DFT results

At the transition-state theory on ωB97M-V//r2SCAN+rVV10 level, the reaction Si3H8 → SiH(SiH3)2* + H* on amorphous HfO2 with 6.7 OH/nm² (10 Pa gas pressure, 1.19 nm² cell) (remark: r2SCAN+rVV10 missed its lab check on sticking probabilities; one patch of a glass that a learned potential made; the product can fall back, so it assumes a further step that takes 1 s; with estimated vibrations) shows a log₁₀ of the net reaction rate per surface site (s⁻¹) at 150 °C, side reactions ignored of -17.9, a log₁₀ of the net reaction rate per surface site (s⁻¹) at 250 °C, side reactions ignored of -17.4, a log₁₀ of the net reaction rate per surface site (s⁻¹) at 350 °C, side reactions ignored of -17.0 and a log₁₀ of the net reaction rate per surface site (s⁻¹) at 450 °C, side reactions ignored of -16.7.